First-principles data

Compound & Case & Theory & Remark & Result \\
\hline
bare Cu(111) surface & reaction Ru(PhEt)(Et-chd) → Ru(PhEt)* + Et-chd* (Ru(PhEt)(Et-chd) = (1-ethyl-1,4-cyclohexadiene)(ethylbenzene)ruthenium) at a full inhibitor layer of aniline (bound by aniline → C6H6N* + ½ H2; 5.4 per nm²), supercell area 1.48 nm², p$_{gas}$ = 10 Pa & transition-state theory on r²SCAN+rVV10 & not checked against measurements; a surface atom is drawn up, over an unknown barrier; from a constrained structure, not a true saddle; with estimated vibrations & Arrhenius activation energy of the reaction from the adsorbed state (250 °C) 3.92 eV; log10 of the prefactor of the reaction from the adsorbed state in s⁻¹ (250 °C) 15.9; log10 of the rate constant of the reaction from the adsorbed state in s⁻¹ (250 °C) -21.9; log10 of the reaction probability per collision (250 °C) -35.5 \\
amorphous Si$_3$N$_4$ with surface densities of 4.3 NH$_2$ and 4.3 NH per nm² & reaction N-H* + Ni(dmap)2 → N-Ni(dmap)* + Hdmap (Ni(dmap)2 = bis(1-dimethylamino-2-propoxo)nickel), A = 2.33 nm² per cell & HSE06-D3(BJ)//r²SCAN+rVV10 & not checked against measurements; a structure isn't fully relaxed; its edge-sharing tetrahedra may be unusually reactive; one patch of a glass that a learned potential made; the slab has a lower form & reaction energy (from the separated reactants to the adsorbed products) -0.29 eV; desorption energy of the gaseous product 0.91 eV \\
bare Mo(110) surface & reaction Si(OH)(OtBu)3 → Si(OtBu)3* + OH* (Si(OH)(OtBu)3 = tris(tert-butoxy)(hydroxy)silane) at a full inhibitor layer of (dimethylamino)trimethylsilane (bound by SiMe3(NMe2) → SiC5H14N* + ½ H2; 2.0 per nm²), A = 1.54 nm² per cell & r²SCAN+rVV10 & not checked against measurements; a product has no bond to the surface, and might desorb; other bonds change too; the inhibitors move aside, over an unknown barrier & reaction energy (from the separated reactants to the adsorbed products) -1.32 eV \\
wurtzite CoO(0001) with 5.7 bridging OH per nm² (a model of native cobalt oxide) & reaction O-H* + Ru(EtCp)2 → O-Ru(EtCp)* + EtCpH (Ru(EtCp)2 = bis(ethylcyclopentadienyl)ruthenium) at a full inhibitor layer of 3-hexyne (bound by hexyne + H* → C6H11*; 2.8 per nm²), supercell area 1.40 nm², p$_{gas}$ = 10 Pa & transition-state theory on optB88-vdW//r²SCAN+rVV10 & not checked against measurements; from a constrained structure, not a true saddle; this method nearly closes the oxide's gap; with estimated vibrations & log10 of the rate constant of the reaction from the adsorbed state in s⁻¹ (250 °C) -52.1 \\
amorphous HfO$_2$ carrying chemisorbed O-MoH(C$_5$H$_5$)$_2$* (from MoCp2H2 + O-H*, H$_2$ eliminated), 6.7 OH per nm² & reaction MoH(C5H5)2* + H2 → MoH2(C5H5)2* + H* (with that H on an atom that held the fragment), A = 1.19 nm² per cell & HSE06-D3(BJ)//r²SCAN+rVV10 & not checked against measurements; one patch of a glass that a learned potential made; the saddle may be that of another motion & transition-state energy (relative to the separated reactants) 1.01 eV \\
Si$_{0.5}$Ge$_{0.5}$(100) with OH on each dimer's Si and H on its Ge, on alternate sides of the row & reaction Ge-H* + Ru(EtCp)2 → Ge-Ru(EtCp)* + EtCpH (Ru(EtCp)2 = bis(ethylcyclopentadienyl)ruthenium), supercell area 1.22 nm², p$_{gas}$ = 10 Pa & transition-state theory on optB88-vdW//r²SCAN+rVV10 & not checked against measurements; one random arrangement of the alloy & Arrhenius activation energy of desorption of the gaseous product (250 °C) 1.67 eV; log10 of the rate constant of desorption of the gaseous product in s⁻¹ (250 °C) 3.3 \\
a-Al$_2$O$_3$ with a surface OH coverage of 7.2 per nm² & bis(acetylacetonato)dicarbonylruthenium adsorbed, A = 2.22 nm² per cell & transition-state theory on HSE06-D3(BJ)//r²SCAN+rVV10 & not checked against measurements; one patch of a glass that a learned potential made; the slab has a lower form & Arrhenius activation energy of molecular desorption (250 °C) 1.48 eV; log10 of the rate constant of molecular desorption in s⁻¹ (150 °C) 3.4; log10 of the rate constant of molecular desorption in s⁻¹ (250 °C) 6.8; log10 of the rate constant of molecular desorption in s⁻¹ (350 °C) 9.1; log10 of the rate constant of molecular desorption in s⁻¹ (450 °C) 10.7 \\
NiAl(110) (clean surface) & reaction Hf(OtBu)4 → Hf(OtBu)3* + OtBu* (Hf(OtBu)4 = tetrakis(tert-butoxo)hafnium), supercell area 0.92 nm², p$_{gas}$ = 10 Pa & transition-state theory on r²SCAN+rVV10 & this method missed its lab check on sticking probabilities; crowded by its periodic images; the saddle may be that of another motion; with estimated vibrations & log10 of the prefactor of the reaction from the adsorbed state in s⁻¹ (250 °C) 12.5; log10 of the rate constant of the reaction from the adsorbed state in s⁻¹ (250 °C) 1.5 \\
dimerized Si(100) (2×1) with one Si-Cl bond on every dimer atom vs. a-SiO$_2$ with [OH] = 4.1 nm⁻² & initial uptake of tricarbonyl(trimethylenemethane)ruthenium with no inhibitor, precursor gas at 10 Pa & transition-state theory on rev-vdW-DF2//r²SCAN+rVV10 (no better than guessing on published processes) & this method missed its lab check on sticking probabilities; first steps on ideal surfaces, not a film's selectivity; one patch of a glass that a learned potential made; the reference surface relaxed to a lower form; the slab has a lower form; this approach missed its lab check on selectivity & log10 of the uptake rate on Cl-terminated Si over that on SiO2 (150 °C) -13.5 \\
bare Pt(111) surface & reaction Ru(tmm)(CO)3 → Ru(tmm)(CO)2* + CO* (Ru(tmm)(CO)3 = tricarbonyl(trimethylenemethane)ruthenium) at a full inhibitor layer of butylphosphonic acid (bound by BuPO3H2 → PC4H10O3* + ½ H2; 4.8 per nm²), less one molecule per cell,, A = 1.67 nm² per cell & r²SCAN+rVV10 & not checked against measurements; the reference layer relaxed to a lower form; the top may be a constrained point on the way into the layer & transition-state energy (relative to the separated reactants) 0.97 eV; shift of the transition-state energy by the inhibitor (inhibited less uninhibited surface, each at its best site) 4.67 eV \\
TiN(100) (clean surface) & reaction [C6H6N]* + SiH3(NSi2H6) → NSi2H6* + [C6H6N]SiH3* at a full inhibitor layer of aniline (bound by aniline → C6H6N* + ½ H2; 4.5 per nm²), less one molecule per cell,, supercell area 1.78 nm², p$_{gas}$ = 10 Pa & transition-state theory on r²SCAN+rVV10 & not checked against measurements; an unconfirmed saddle; the product can fall back, so it assumes a further step that takes 1 s; with estimated vibrations & log10 of the net rate per site in s⁻¹, ignoring competing reactions (150 °C) -14.0; log10 of the net rate per site in s⁻¹, ignoring competing reactions (250 °C) -14.3; log10 of the net rate per site in s⁻¹, ignoring competing reactions (350 °C) -14.6 \\
disordered RuO$_2$ on Ru(0001) with an OH density of 3.8 nm⁻² (ruthenium native-oxide model) & reaction O-H* + Hf(NMe2)4 → O-Hf(NMe2)3* + HNMe2 (Hf(NMe2)4 = tetrakis(dimethylamido)hafnium) at a full inhibitor layer of pyridine (bound by pyridine → pyridine*; 1.9 per nm²), supercell area 1.57 nm², p$_{gas}$ = 10 Pa & transition-state theory on optB88-vdW//r²SCAN+rVV10 & not checked against measurements; its electronic state is in doubt; one patch of a glass that a learned potential made; the reference layer relaxed to a lower form; with estimated vibrations & log10 of the net rate per site in s⁻¹, ignoring competing reactions (150 °C) 4.1; log10 of the net rate per site in s⁻¹, ignoring competing reactions (250 °C) 4.1; log10 of the net rate per site in s⁻¹, ignoring competing reactions (350 °C) 4.0 \\